First-principles data

V2PdN [P63/mmc], (20-23) surface by DFT (r2SCAN) → surface energy 2.19 J/m2
orthorhombic strontium molybdate(IV), (112) slab by DFT (r2SCAN) → surface energy 1.46 J/m2
CaB2C6(010) [#42] by r²SCAN+rVV10 → surface energy 1.11 J/m2
Sr4CoNbO8 [Cmmm], (010) surface, no spin by DFT (r2SCAN) → surface energy 0.75 J/m2
stannite Cu2BeSnSe4 [I-42m], (110) surface by DFT (r2SCAN) → surface energy 0.44 J/m2
sodium aluminum hydride(112) [#88] by DFT (r2SCAN) → surface energy 0.24 J/m2
FeSbO3(010) [#62] by r²SCAN+U (remark: perhaps lowered by a distortion) → surface energy 0.43 J/m2
TmNiSn(210) [#62], without spin polarization by r²SCAN+rVV10 → surface energy 1.56 J/m2
cubic spinel zinc germanate(100) [#227] by DFT (r2SCAN) → surface energy 1.06 J/m2
Na3ScCl6 [P21/c], (001) surface by DFT (r2SCAN) → surface energy 0.25 J/m2
KSbO2(010) [#15] by DFT (r2SCAN) → surface energy 0.17 J/m2
HgTi3N2(0001) [#194] by DFT (r2SCAN) → surface energy 1.88 J/m2
titanium diphosphide(210) [#62] by DFT (r2SCAN) → surface energy 1.10 J/m2
HfTi2N4(011) [#63] by r²SCAN+rVV10 → surface energy 2.26 J/m2
Ta4AlC3(10-11) [#194] by DFT (r2SCAN) → surface energy 2.47 J/m2
CaY2O4 [Fd-3m], (100) surface, another cut by DFT (r2SCAN) (remark: may be polar) → surface energy 1.60 J/m2
Nb3Al2(105) [#139] by DFT (r2SCAN) → surface energy 1.96 J/m2
Mn2Ga3(02-21) [#164] by DFT (r2SCAN) → surface energy 1.22 J/m2
Mg2Sc3CrS8 [R-3m], (02-21) surface by DFT (r2SCAN) → surface energy 0.85 J/m2
μ-phase Ta7Fe6(10-11) by DFT (r2SCAN) → surface energy 2.91 J/m2
Zr4Ir(110) [#87] by DFT (r2SCAN) → surface energy 1.64 J/m2
Ti5Rh(130) [#63] by DFT (r2SCAN) → surface energy 2.02 J/m2
SmPt2Si2(103) [#129] by DFT (r2SCAN) → surface energy 1.42 J/m2
MgCrVO4 [Imma], (110) surface by DFT (r2SCAN) → surface energy 1.58 J/m2